When LaNaSeS (R3m) is calculated with r2SCAN+rVV10, the EFG V_zz (Na) is 0.061 ×10²¹ V/m², the EFG asymmetry parameter η at the Na site is 0.00, the size of the Na NMR quadrupolar coupling C_Q is 0.154 MHz, the highest nuclear quadrupole resonance frequency of sodium is 0.077 MHz, the EFG V_zz (La) is 4.34 ×10²¹ V/m² and the EFG asymmetry parameter η at the La site is 0.00.
We ran r²SCAN on AgPt2Mg3 (P4/mmm) and found that its EFG V_zz (Ag) is 4.30 ×10²¹ V/m² and its EFG asymmetry parameter η at the Ag site is 0.00.
When NbTi3N4 (Pm-3m) is calculated with r²SCAN, the EFG V_zz (Ti) is -0.32 ×10²¹ V/m², the EFG asymmetry parameter η at the Ti site is 0.00, the size of the Ti NMR quadrupolar coupling C_Q is 1.93 MHz, the highest nuclear quadrupole resonance frequency of titanium is 0.414 MHz and the EFG V_zz (Nb) is 0.00 ×10²¹ V/m².
We ran r²SCAN on TiHf2B2 (Immm) and found that its EFG V_zz (Hf) is 8.73 ×10²¹ V/m², its EFG asymmetry parameter η at the Hf site is 0.61, its size of the Hf NMR quadrupolar coupling C_Q is 711 MHz, its highest nuclear quadrupole resonance frequency of hafnium is 146 MHz, its EFG V_zz (Ti) is -6.64 ×10²¹ V/m² and its EFG asymmetry parameter η at the Ti site is 0.66.